Simulation summary

compound & case & method & remark & result \\
\hline
(001)-oriented monoclinic HfO$_{2}$ on amorphous SiO$_{2}$ & O vacancy (charge 0; 5.9 Å into the monoclinic HfO2 from the interface; nearest its centre are Hf at 2.0 Å, Hf at 2.0 Å and Hf at 2.1 Å) in a stack & PBEsol on HSE06 geometries & atoms' shifts narrowly missed their lab check; one small model of the interface & initial-state O 1s binding-energy shift caused by the defect (mean over 3 atoms 2.9 Å from the defect's centre) 0.04 eV; initial-state O 1s binding-energy shift caused by the defect (one atom 3.0 Å from the defect's centre) 0.00 eV; initial-state O 1s binding-energy shift caused by the defect (one atom 3.3 Å from the defect's centre) 0.00 eV; initial-state O 1s binding-energy shift caused by the defect (one atom 3.5 Å from the defect's centre) -0.01 eV; initial-state Hf 4f binding-energy shift caused by the defect (one atom 3.5 Å from the defect's centre) 0.00 eV; initial-state Hf 4f binding-energy shift caused by the defect (one atom 3.7 Å from the defect's centre) 0.03 eV \\
amorphous HfO$_{2}$ film on amorphous In$_{3}$GaZn$_{2}$O$_{8}$ & Al on In's site with added H (charge +1; 0.6 Å into the amorphous In3GaZn2O8 from the interface; nearest its centre are O at 1.1 Å, Al at 1.3 Å and H at 1.3 Å) in a stack & PBEsol on HSE06 geometries & atoms' shifts narrowly missed their lab check; one small model of the interface & initial-state O 1s binding-energy shift caused by the defect (one atom 1.1 Å from the defect's centre) -0.48 eV; initial-state O 1s binding-energy shift caused by the defect (one atom 1.7 Å from the defect's centre) -0.14 eV; initial-state O 1s binding-energy shift caused by the defect (one atom 2.1 Å from the defect's centre) -0.11 eV; initial-state O 1s binding-energy shift caused by the defect (one atom 2.3 Å from the defect's centre) 1.00 eV; initial-state Zn 2p binding-energy shift caused by the defect (one atom 2.6 Å from the defect's centre) 0.14 eV; initial-state In 3d binding-energy shift caused by the defect (one atom 2.7 Å from the defect's centre) 0.16 eV \\